We ran DFT-LDA on hexagonal Mn6AlBSb (P-6) and found that its density of states within about 0.2 eV of the Fermi level is 1.142 states/eV per atom, its spin polarisation near the Fermi level is 31.58 % and its largest spin moment on one atom is 2.189 μB.

When orthorhombic ordered Ta0.2Nb0.8N (Amm2) (+0.75% (001) biaxial strain) is calculated with DFT (PBEsol), the density of states within about 0.2 eV of the Fermi level is 0.106 states/eV per atom, the energy relative to the unstrained cell is 2.640 meV/atom and the mean in-plane stress, positive in tension is 5.601 GPa.

When trigonal PtNiAl3 (P3m1) is calculated with DFT (PBE), the density of states within about 0.2 eV of the Fermi level is 0.215 states/eV per atom, the Drude plasma energy (mean over directions) is 5.290 eV, the Drude plasma energy (in the basal plane) is 5.698 eV, the Drude plasma energy (along c) is 4.360 eV, the resistivity times mean free path, ρλ (mean over directions) is 15.88 10⁻¹⁶ Ω m² and the resistivity times mean free path, ρλ (in the basal plane) is 13.63 10⁻¹⁶ Ω m².

When TaGe (F-43m) (at 4 GPa) is calculated with DFT (PBE), the density of states within about 0.2 eV of the Fermi level is 0.810 states/eV per atom and the mean Fermi velocity is 3.845 10⁵ m/s.

When TiVSi4 (F222) is calculated with r2SCAN meta-GGA, the density of states within about 0.2 eV of the Fermi level is 0.312 states/eV per atom.

When TaTiSe4 (P-6m2) is calculated with DFT-LDA, the density of states within about 0.2 eV of the Fermi level is 0.566 states/eV per atom.

When TaNbSe2Te2 (P3m1) is calculated with rev-vdW-DF2, the density of states within about 0.2 eV of the Fermi level is 0.945 states/eV per atom.

When bcc Ta is calculated with r2SCAN meta-GGA, the density of states within about 0.2 eV of the Fermi level is 1.255 states/eV per atom and the mean Fermi velocity is 6.178 10⁵ m/s.

We ran DFT (PBEsol) on rhombohedral K4PtNi (R-3m) (+2% [1-100] uniaxial strain, lateral dimensions fixed) (remark: doubtful) and found that its density of states within about 0.2 eV of the Fermi level is 0.776 states/eV per atom and its largest spin moment on one atom is 0.145 μB.

When hexagonal ordered Hf0.5Zr0.5 (P-6m2) (-1.5% (0001) biaxial strain) is calculated with DFT-LDA, the density of states within about 0.2 eV of the Fermi level is 0.948 states/eV per atom.

When rhombohedral ordered NiGe0.25Si0.75 (R3) (-1% (0001) biaxial strain) is calculated with DFT (PBE), the density of states within about 0.2 eV of the Fermi level is 0.342 states/eV per atom.

When tetragonal Nb4CN2 (I4/mmm) (-1.5% (001) biaxial strain) is calculated with DFT (PBE), the density of states within about 0.2 eV of the Fermi level is 0.474 states/eV per atom, the energy relative to the unstrained cell is 11.45 meV/atom and the mean in-plane stress, positive in tension is -10.01 GPa.

We ran r2SCAN+rVV10 on ScNbGe2F6 (Amm2) (on the lattice of ScNbSn2F6) (remark: doubtful) and found that its density of states within about 0.2 eV of the Fermi level is 0.267 states/eV per atom.

We ran WC on rhombohedral CoPt2NiSi2 (R3m) and found that its density of states within about 0.2 eV of the Fermi level is 0.328 states/eV per atom.

We ran r2SCAN meta-GGA on hexagonal VNbCN (P-6m2) and found that its density of states within about 0.2 eV of the Fermi level is 0.513 states/eV per atom and its mean Fermi velocity is 4.711 10⁵ m/s.

We ran r2SCAN meta-GGA on rhombohedral ordered Zr0.5Ti0.5N (R-3m) and found that its density of states within about 0.2 eV of the Fermi level is 0.395 states/eV per atom and its mean Fermi velocity is 6.848 10⁵ m/s.

When rhombohedral GaAlNAs (R3m) is calculated with DFT (PBEsol), the density of states within about 0.2 eV of the Fermi level is 0.145 states/eV per atom.

We ran WC on hexagonal Ru2Pt (P6_3/mmc) and found that its density of states within about 0.2 eV of the Fermi level is 1.143 states/eV per atom.

When dhcp Pd (+2% (0001) biaxial strain) is calculated with WC, the density of states within about 0.2 eV of the Fermi level is 2.322 states/eV per atom and the mean Fermi velocity is 2.117 10⁵ m/s.

When Ag3Au3Sn2 (R3m) is calculated with DFT (PBEsol), the density of states within about 0.2 eV of the Fermi level is 0.217 states/eV per atom.

We ran r2SCAN meta-GGA on CrMnSb2 (P-3m1) and found that its density of states within about 0.2 eV of the Fermi level is 0.410 states/eV per atom, its mean Fermi velocity is 5.684 10⁵ m/s, its spin polarisation near the Fermi level is 22.96 % and its largest spin moment on one atom is 3.674 μB.

When orthorhombic CoP (Pnma) is calculated with LDA (VWN), the density of states within about 0.2 eV of the Fermi level is 0.516 states/eV per atom.

When trigonal AuCuSn2 (P-3m1) (+1.5% uniaxial deformation along [1-100]) is calculated with DFT (PBE) (remark: doubtful: the k-mesh, or the interpolation on it, may be too coarse), the density of states within about 0.2 eV of the Fermi level is 0.340 states/eV per atom and the mean Fermi velocity is 10.99 10⁵ m/s.

We ran DFT-LDA on an ultrathin sheet of Cr3Se4 (uniaxial strain εxx = -1%, x ∥ shortest lattice vector) and found that its density of states within about 0.2 eV of the Fermi level is 0.486 states/eV per atom, its spin polarisation near the Fermi level is 82.56 %, its largest spin moment on one atom is 3.815 μB, its energy relative to the unstrained cell is 0.606 meV/atom and its uniaxial stress, positive in tension is -1.143 N/m.